When the reaction O-[C4H12NSi]* + Mo(NMe2)4 → O-Mo(NMe2)3* + [C4H12NSi]NMe2 (Mo(NMe2)4 = tetrakis(dimethylamido)molybdenum) at a full inhibitor layer of bis(dimethylamino)dimethylsilane (bound by SiMe2(NMe2)2 + H* → SiC4H12N* + C2H7N; 2.1 per nm²) on non-crystalline SiO2 with 4.1 surface OH groups per square nanometer (1.45 nm² supercell, gas pressure 10 Pa) is calculated with transition-state theory on HSE06-D3(BJ)//r2SCAN+rVV10 (remark: not checked against measurements; from a constrained structure, not a true saddle; one patch of a glass that a learned potential made; the slab has a lower form; with estimated vibrations), the log10 of the rate constant from the adsorbed state in s⁻¹ at 250 °C is -20.7.
We ran transition-state theory on rev-vdW-DF2//r2SCAN+rVV10 on the reaction Mo(CO)6 → Mo(CO)6* (between the inhibitors) at a full inhibitor layer of (dimethylamino)trimethylsilane (bound by SiMe3(NMe2) → SiC5H14N* + ½ H2; 2.0 per nm²) on bare Mo(110) (1.54 nm² cell, gas at 10 Pa) (remark: not checked against measurements; from a constrained structure, not a true saddle; its electronic state is in doubt; the inhibitors move aside, over an unknown barrier; the top may be a constrained point on the way into the layer; with estimated vibrations) and found that its log10 of the rate constant from the adsorbed state in s⁻¹ at 250 °C is 2.9.
When the reaction Mo(CO)6 → Mo(CO)5* + CO* at a full inhibitor layer of ethanethiol (bound by EtSH → C2H5S* + ½ H2; 5.0 per nm²) on pristine TiN(100) (1.78 nm² supercell, gas pressure 10 Pa) is calculated with transition-state theory on rev-vdW-DF2//r2SCAN+rVV10 (remark: not checked against measurements; its electronic state is in doubt; with estimated vibrations), the log10 of the rate constant from the adsorbed state in s⁻¹ at 250 °C is -11.2.
We ran transition-state theory on ωB97M-V//r2SCAN+rVV10 on the reaction Hf(NMe2)4 → HfC8H24N4(H)* (in which the surface's O-H bond parts, with what it took from the surface in brackets; Hf(NMe2)4 = tetrakis(dimethylamido)hafnium) at a full inhibitor layer of dichlorodimethylsilane (bound by SiMe2Cl2 + H* → SiC2H6Cl* + HCl; 3.3 per nm²), less one molecule per cell, on non-crystalline HfO2 with 6.7 surface OH groups per square nanometer (1.19 nm² supercell, gas pressure 10 Pa) (remark: not checked against measurements; one patch of a glass that a learned potential made; with estimated vibrations) and found that its log10 of the rate constant from the adsorbed state in s⁻¹ at 250 °C is 1.4.
We ran transition-state theory on rev-vdW-DF2//r2SCAN+rVV10 on the reaction N-H* + HfCp(NMe2)3 → N-Hf(NMe2)3* + CpH (HfCp(NMe2)3 = (cyclopentadienyl)tris(dimethylamido)hafnium) on amorphous Si3N4 with 4.3 NH2 and 4.3 NH per nm² (1.16 nm² cell, gas at 10 Pa) (remark: this method missed its lab check on sticking probabilities; a lower, reacted state exists; crowded by its periodic images; its edge-sharing tetrahedra may be unusually reactive; one patch of a glass that a learned potential made; the slab has a lower form; with estimated vibrations) and found that its log10 of the rate constant from the adsorbed state in s⁻¹ at 250 °C is -0.3.
We ran transition-state theory on optB88-vdW//r2SCAN+rVV10 on the reaction AlEt3 → C6H14Al* + H* (by C-H scission; AlEt3 = triethylaluminium) at a full inhibitor layer of aniline (bound by aniline → C6H6N* + ½ H2; 2.7 per nm²) on bare W(110) surface (1.48 nm² supercell, gas pressure 10 Pa) (remark: not checked against measurements; an unconfirmed saddle; the inhibitors move aside, over an unknown barrier; with estimated vibrations) and found that its log10 of the rate constant from the adsorbed state in s⁻¹ at 250 °C is -3.6.
When the reaction MoO2(acac)* + H2 → MoHO(OH)(acac)* on amorphous Ta2O5 with adsorbed O-MoO2(acac)* (OH density 4.7 per nm²) from the reaction of MoO2(acac)2 with O-H* that releases acetylacetone (1.27 nm² supercell, gas pressure 10 Pa) is calculated with transition-state theory on optB88-vdW//r2SCAN+rVV10 (remark: not checked against measurements; one patch of a glass that a learned potential made; the precursor's own reaction is doubtful; the reference surface relaxed to a lower form; the slab has a lower form; with estimated vibrations), the log10 of the rate constant from the adsorbed state in s⁻¹ at 250 °C is -4.8.
We ran transition-state theory on optB88-vdW//r2SCAN+rVV10 on the reaction [C4H9S]* + CoCp(CO)2 → C5H5* + [C4H9S]Co(CO)2 (CoCp(CO)2 = dicarbonyl(cyclopentadienyl)cobalt) at a full inhibitor layer of butanethiol (bound by BuSH → C4H9S* + ½ H2; 5.7 per nm²) on bare Ru(0001) (1.57 nm² cell, gas at 10 Pa) (remark: not checked against measurements; a higher saddle may lie on the way; an inhibitor lifts off the surface, over an unknown barrier; from a constrained structure, not a true saddle; includes a rearrangement of the surface; other bonds change too; the products lie above the transition state; the top may be a constrained point on the way into the layer; with estimated vibrations) and found that its log10 of the rate constant from the adsorbed state in s⁻¹ at 250 °C is -12.4.